SnGeHf2Br12 (C2/m) by HSE06 (remark: doubtful: it includes the strain energy of another functional's geometry) => alloy formation enthalpy from the C2/m parent compounds SnHfBr$_{6}$ and GeHfBr$_{6}$ 0.641 meV atom⁻¹